First-principles data

HSE06 hybrid DFT gives Cu2CoRuTi4 (space group P4mm, no. 99) a net magnetic moment μ of 0.22 Bohr magnetons per atom.
GGA-PBEsol predicts that a neutral P-on-As antisite in Eu2Ag2PAs (space group P-6m2) (24-atom cell) (remark: doubtful: the average over energy may be far from the value at the Fermi level itself, and can even change the other way) has a D(E) averaged from about 0.4 eV below to about 0.4 eV above E_F of 2.374 states/eV per atom.
r2SCAN meta-GGA predicts that B2Si2Ge2AsP (space group P-4, no. 81) has a density ρ of 4.143 g/cm^3, an average nearest-neighbour interatomic distance of 2.126 Å, a unit-cell edge length a of 5.106 Å, a unit-cell parameter c of 10.11 Å, an average distance between As and its 4 nearest neighbours of 2.405 Å and an average distance between P and its 4 nearest neighbours of 2.349 Å.
r²SCAN+SOC predicts that AgTiZr (space group I4mm, no. 107) has a heat of formation of -0.06 eV/atom.
HSE06 hybrid DFT gives GaAl3O4 (space group C2, no. 5) (remark: doubtful) a hole effective mass (harmonic mean over directions) of 1.070 mₑ.
rev-vdW-DF2 gives a sheet of WReS4 (space group Cm) (2 layers) a calculated E_gap of 0.00 eV.
HSE06 hybrid DFT gives a (101) surface slab of Ta3B2 (approx. thickness 9 Å, Nb instead of the outermost Ta) a calculated E_gap of 0.00 eV.
GGA-PBEsol gives the (11-20) surface of Cs4BeP2 (space group R-3m) (12.0 Å film) a surface energy per unit area of 0.25 J/m².
optPBE-vdW predicts that AlNiTi2 (space group I4/mmm, no. 139) has a D(E) averaged from about 0.4 eV below to about 0.4 eV above E_F of 1.088 states/eV per atom.
DFT-LDA predicts that the (100) facet of LiRbCl2 (space group Cmcm, no. 63) (thickness t = 8.2 Å) (remark: doubtful: it includes the strain energy of another functional's geometry) has a surface energy per unit area of 0.37 J/m².
DFT-LDA predicts that YSc4AlN6 (space group Pmmm) has a calculated E_gap (HOMO-LUMO) of 0.061 eV.
SG4 predicts that GaRh2La2 (space group Cmce, no. 64) (remark: doubtful: it includes the strain energy of another functional's geometry) has a heat of formation of -0.74 eV/atom.
HISS predicts that the (110) facet of NiPt2Fe3 (space group P4/mmm, no. 123) (thickness t = 11.2 Å) has a calculated E_gap of 0.00 eV.
r2SCAN meta-GGA gives the Bi_Te defect (next to 2 Ba, 1 Ca and 3 Sr) in CaSr2BaTe4 (space group P2/m, no. 10) (substitution level 1/16) a M_tot per cell of 1 μB and a maximum site-projected spin moment of 0.506 μB.
r²SCAN+rVV10+SOC predicts that the Sb_Te defect (site 2 of 3) in Cd3SeTe2 (space group P-4m2, no. 115) (substitution level 1/8) (remark: doubtful: it includes the strain energy of another functional's geometry) has a ΔE_sub of 1.67 eV.
rev-vdW-DF2 gives the Co_Ir defect in IrTe6Br3 (space group R-3c, no. 167) (substitution level 1/4) a calculated largest eigenvalue gap in the neighborhood of the Fermi level of 0.910 eV and a calculated E_gap (HOMO-LUMO) of 0.910 eV.
PBEsol+D3 predicts that Zn3Hg12Cd6Te19I2 (space group P1, no. 1) (long dopant–dopant distance) has a calculated E_gap (HOMO-LUMO) of 0.000 eV.
r2SCAN meta-GGA predicts that the Au_Cu[0] defect in Cu4AuZr (space group F-43m, no. 216) (24 atoms per supercell) has an avg. 1NN radial relaxation around the defect (+ outward, − inward) of 0.070 Å and a greatest distance moved by any host atom of 0.076 Å.
Experimentally, Fe3Al (DO3, Fm-3m) has a density of 6.72 g/cm³ (listed for Cr-containing Fe3Al (about 5% Cr, minor Mo, Nb, Zr, B)). GGA-PBEsol predicts that triiron aluminide (space group Cmcm, no. 63) has a unit-cell edge length a of 5.108 Å, a b lattice parameter of 8.844 Å, a unit-cell parameter c of 4.116 Å, a density ρ of 6.947 g/cm^3, an average nearest-neighbour interatomic distance of 2.470 Å and an average distance between Al and its 12 nearest neighbours of 2.562 Å.
optB86b-vdW gives Cl substituting for Te (site 2 of 2) in Ta2MoSe4Te2 (space group P3m1) (1 in 8) (remark: doubtful: the cells may differ in a second way, such as a distortion that only some of them made, so their differences needn't come from the stated change) a D(E) averaged from about 0.4 eV below to about 0.4 eV above E_F of 0.553 states/eV per atom.
HSE06 hybrid DFT gives the V_La[0] defect in CdLaCsTe3 (space group Cmcm, no. 63) (36 atoms per supercell) (remark: doubtful) a calculated largest eigenvalue gap in the neighborhood of the Fermi level of 0.759 eV.
r²SCAN+rVV10 gives Nb2Mo2S3Se5 (space group Cm) a D(E) averaged from about 0.4 eV below to about 0.4 eV above E_F of 0.324 states/eV per atom.
HSE06 hybrid DFT gives CaAg2Si2 (space group Fmmm) a mean atomic volume of 19.2 Å³ per atom.
PET-OMAD-S (machine-learned potential) predicts that the (10-11) surface of Ti7Sn4 (space group R-3m) (9.5 Å film) has a surface energy per unit area of 1.69 J/m².
SCAN0 gives Nb substituting for Mo in Rb2MoO2S2 (space group C2/c) (1 in 4) (remark: doubtful) a calculated largest eigenvalue gap in the neighborhood of the Fermi level of 2.505 eV.
r²SCAN+rVV10 predicts that the Ni_Fe defect (next to 4 Fe and 4 Ge) in D03 Fe3Ge (substitution level 1/24) has a ΔE_sub of -0.65 eV.
HSE06 hybrid DFT predicts that BaHgAsF (space group P4/nmm) has a calculated E_gap of 0.00 eV.
AM05 predicts that Zn2AgCu3Si2S8 (space group C2, no. 5) (remark: doubtful: it includes the strain energy of another functional's geometry) has a heat of formation of -0.47 eV/atom.
r2SCAN meta-GGA gives the Nb_V defect (6-fold site) in Mo3V3B4 (space group C2, no. 5) (substitution level 1/9) a ΔE_sub of 0.19 eV.
vdW-DF3-opt2 gives the (010) surface of Ga3Al2N2Sb3 (space group Cm) (7.7 Å film) a valence band maximum below the vacuum level of 4.94 eV.
rVV10 gives MgS2C2O6F6 (space group R-3, no. 148) (remark: doubtful) a hole effective mass (harmonic mean over directions) of 7.070 mₑ.
HSE06 hybrid DFT gives HfNbMnCo (space group F-43m) a D(E) averaged from about 0.2 eV below to about 0.2 eV above E_F of 0.361 states/eV per atom, a spin polarization P close to the Fermi level of 44.44 % and a maximum site-projected spin moment of 1.737 μB.